Simulation summary

[HSE06] Si2N2O (Cmc21), +3.6% shear strain between [100] and [001]: mean nearest-neighbour distance = 1.661 Å, shortest O nearest-neighbour distance = 1.622 Å, longest O–neighbour distance in the first coordination sphere = 1.623 Å
[GGA-PBEsol] MnIr3Al2 (P-3m1), up-down-up-down spin configuration: mean nearest-neighbour distance = 2.582 Å
[r²SCAN] SrPbCu2As2 (P-3m1), at the lattice parameters of SrCaCu2As2: mean nearest-neighbour distance = 2.666 Å, avg. NN distance at the Pb site (12 neighbors) = 3.155 Å
[r²SCAN] tetragonal YC2 (I4/mmm), +5.4% shear strain between [100] and [001]: mean nearest-neighbour distance = 1.678 Å, shortest Y nearest-neighbour distance = 2.447 Å, longest Y–neighbour distance in the first coordination sphere = 2.711 Å
[GGA-PBEsol] MnO (R-3m), ε_biax = -3.6% in the (0001) plane, all other strains zero: mean nearest-neighbour distance = 2.131 Å, shortest O nearest-neighbour distance = 2.131 Å, longest O–neighbour distance in the first coordination sphere = 2.131 Å
[r²SCAN] Y2NBi (P4/nmm), shear strain of +2.25% between the [100] and [001] directions: mean nearest-neighbour distance = 2.497 Å, shortest N nearest-neighbour distance = 2.210 Å, longest N–neighbour distance in the first coordination sphere = 2.393 Å
[r²SCAN] Zr3Pd4Sb2As2 (I-42m), at the lattice parameters of Zr3Ni4Sb2As2: mean nearest-neighbour distance = 2.548 Å, avg. NN distance at the Pd site (7 neighbors) = 2.709 Å
[GGA-PBEsol] Ta2MoPd9 (P4/mmm), ε_biax = +3.6% in the (001) plane, all other strains zero: mean nearest-neighbour distance = 2.764 Å, shortest Pd nearest-neighbour distance = 2.716 Å, longest Pd–neighbour distance in the first coordination sphere = 2.879 Å
[GGA-PBEsol] Fe2PtCo3Ir2 (Pmmm), at the lattice parameters of Fe2PtPd3Ir2: mean nearest-neighbour distance = 2.663 Å, avg. NN distance at the Co site (12 neighbors) = 2.688 Å
[r²SCAN] Ti2Si (Cmcm), on the lattice of Ti2Ga: mean nearest-neighbour distance = 2.713 Å, avg. NN distance at the Si site (12 neighbors) = 2.843 Å
[r²SCAN] TaW3Si8 (C2/m), +1.2% shear strain between [001] and [010]: mean nearest-neighbour distance = 2.614 Å, shortest Ta nearest-neighbour distance = 2.630 Å, longest Ta–neighbour distance in the first coordination sphere = 2.653 Å
[HSE06] ordered In0.1Ga0.1Al0.8As0.4P0.6 (Pm), ε_biax = +1.5% in the (001) plane, all other strains zero: mean nearest-neighbour distance = 2.414 Å, shortest Al nearest-neighbour distance = 2.363 Å, longest Al–neighbour distance in the first coordination sphere = 2.480 Å